the niobium iridium silicide NbIrSi in F-43m, No. 216 (on the lattice of NbIrGe) was studied in WC, where its calculated electronic band gap equals 0.46 eV.
B2 RhAl in Pm-3m (-2% biaxial strain in the (110) plane) was studied in HSEsol, where its calculated electronic band gap equals 0.00 eV.
Within PBEsol+DMFT, Fe2CoNi in P4/mmm is found to have a calculated electronic band gap of 0.00 eV.
Co2Mg3 intermetallic in P-3m1, No. 164 (on the lattice of Co2In3) was studied in PBEsol+SOC, where its calculated electronic band gap equals 0.00 eV.
Ag2InGaGeO6 in C2, No. 5 was studied in DD-RSH-CAM, where its calculated electronic band gap equals 3.28 eV.
Within r2SCAN+D3(BJ)-ATM, C6H11NSe5 in P1 (at 8 GPa) is found to have a calculated electronic band gap of 1.14 eV.
Within AM05, Ge6Si5C3 in Cm is found to have a calculated electronic band gap of 0.00 eV.
Within HSE06, HfTiAu2 intermetallic in C2/m, No. 12 (+3.6% uniaxial strain along [100], other dimensions held) is found to have a calculated electronic band gap of 0.00 eV.
NbNi2Al8 intermetallic in Immm, No. 71 was studied in HSE06, where its calculated electronic band gap equals 0.00 eV.
Within HISS+SOC, ScTa2In4 intermetallic in I4/mmm, No. 139 is found to have a calculated electronic band gap of 0.00 eV.
η-AuSn4 in Ccce, No. 68 (+1% biaxial strain in the (001) plane) was studied in PBEsol, where its calculated electronic band gap equals 0.00 eV.
IrCo5 intermetallic in P-62m, No. 189 (+1.2% shear strain between [1-100] and [0001]) was studied in LDA, where its calculated electronic band gap equals 0.00 eV.
Within HSE06, VMnAl2 in P4/mmm (-1.5% biaxial strain in the (001) plane) is found to have a calculated electronic band gap of 0.00 eV.
Within HSE06, BaSrGe2Se4 in P2/m, No. 10 (on the lattice of BaSrSn2Se4) is found to have a calculated electronic band gap of 1.87 eV.
Within HSE06, CaBiS2Br in C2/m, No. 12 is found to have a calculated electronic band gap of 2.74 eV.
WNb3S7Te in Pm (at 1.5 GPa) was studied in HSE06, where its calculated electronic band gap equals 0.00 eV.
W2Co3Ag3 intermetallic in Amm2, No. 38 (+2.25% shear strain between [100] and [001]) was studied in r2SCAN, where its calculated electronic band gap equals 0.00 eV.
Bi3SbSe2Te4 in Pm (+1% biaxial strain in the (010) plane) was studied in GW (G0W0@r2SCAN), where its calculated electronic band gap equals 0.64 eV.
Within r2SCAN, TaRu2In intermetallic in Fm-3m, No. 225 (+2.25% shear strain between [110] and [001]) is found to have a calculated electronic band gap of 0.00 eV.
Within r2SCAN, the barium calcium copper arsenide BaCaCu8As4 in C2/m, No. 12 is found to have a calculated electronic band gap of 0.00 eV.
In4Al2Sb3As3 in P-4m2 was studied in TASK, where its calculated electronic band gap equals 0.69 eV.
Nb6CuAsP in P-6 (-1.2% biaxial strain in the (0001) plane) was studied in HSE06, where its calculated electronic band gap equals 0.00 eV.
Within HISS, Ge2H12Al2N2 in P21/c, No. 14 is found to have a calculated electronic band gap of 4.87 eV.
Au8Zn2Al intermetallic in C2/m, No. 12 (-3% biaxial strain in the (100) plane) was studied in HISS, where its calculated electronic band gap equals 0.00 eV.
SrNiTeO6 in P312, No. 149 was studied in HSE06, where its calculated electronic band gap equals 3.19 eV.
TiNi4Al5 intermetallic in P4/mmm, No. 123 (+2% biaxial strain in the (001) plane, other dimensions held) was studied in HSE12, where its calculated electronic band gap equals 0.00 eV.
NbSn2Se2S4 in C2/m, No. 12 (+0.75% biaxial strain in the (001) plane) was studied in r2SCAN+D3(BJ), where its calculated electronic band gap equals 0.00 eV.
MgRuAl intermetallic in Amm2, No. 38 was studied in HISS, where its calculated electronic band gap equals 0.00 eV.
Within HSEsol, Pd2NiSn4 in R-3m is found to have a calculated electronic band gap of 0.00 eV.
NaHfPO5 in C2/c, No. 15 was studied in LDA, where its calculated electronic band gap equals 4.50 eV.
Na3K3Zn2NiO6 in P31m, No. 157 was studied in PBEsol+DMFT, where its calculated electronic band gap equals 0.00 eV.
Sn4SbAs2 in Ama2 was studied in HSE06, where its calculated electronic band gap equals 0.00 eV.